Crystal	Case	Functional	Remark	Distance from Cr to Si (the 3rd nearest Si among the neighbors of Cr and of its starting site) [Å]	Stretching force constant between Cr and Si (the 3rd nearest Si among the neighbors of Cr and of its starting site) [eV/Å²]	Distance from Cr to Si (the 4th nearest Si among the neighbors of Cr and of its starting site) [Å]	Stretching force constant between Cr and Si (the 4th nearest Si among the neighbors of Cr and of its starting site) [eV/Å²]
4H-SiC	chromium dopant on a carbon site (CrC), polytype 4H, k site, charge state +1, 3 unpaired e⁻, off-site relaxation to Cr_i-V_C-like configuration	hybrid DFT (HSE06)	from a small supercell, whose images affect the defect strongly	2.19	13.6	3.03	-1.7